Fe7Pt3PdNi3 in No. 99, lattice fixed to that of Fe7Co3PdNi3
functional: rev-vdW-DF2
N(E) within ~0.4 eV of E_F: 0.963 states/eV per atom
spin polarization ratio near the Fermi energy: -31.63 %
largest local magnetic moment (spin contribution): 2.638 μB

HgI in I4/mmm
functional: r2SCAN+rVV10
computed lowest direct band-gap energy E_dir: 2.124 eV

Fe5Co6In in No. 71, +1.6% (001) biaxial strain, out-of-plane dimension fixed
functional: HISS
N(E) within ~0.4 eV of E_F: 0.186 states/eV per atom
spin polarization ratio near the Fermi energy: 16.84 %
largest local magnetic moment (spin contribution): 3.355 μB

molybdenum diselenide (MoSe2) in No. 187, at 1 GPa
functional: HSE06+D3
volume change: -2.780 %

Al2Ga3N3As2 in No. 5
functional: r²SCAN
m_e*: 0.15 m_0

NbPtAg3Pd in P1
functional: SevenNet-0 (machine-learned potential)
polycrystalline shear modulus in the Voigt-Reuss-Hill approximation: 35.60 GPa
VRH-averaged elastic modulus E: 99.13 GPa
maximum phonon frequency at Γ (simulation cell): 200.9 1/cm
energy relative to the Pm ordering: 0.205 meV/atom
VRH Poisson's ratio: 0.392
longitudinal wave speed c_L in a polycrystal: 4.125 km s⁻¹

C6H12Cl2HgN4Se3 in No. 2
functional: r2SCAN+D3(BJ)
heat of formation: -0.17 eV atom⁻¹

TlCrF6 in No. 148
functional: HSE06
C44: 39.91 GPa
largest local magnetic moment (spin contribution): 2.581 μB
VRH Poisson's ratio: 0.106
longitudinal wave speed c_L in a polycrystal: 3.177 km s⁻¹
isotropic aggregate V_S: 2.110 km s⁻¹
Debye temperature (elastic): 282.4 K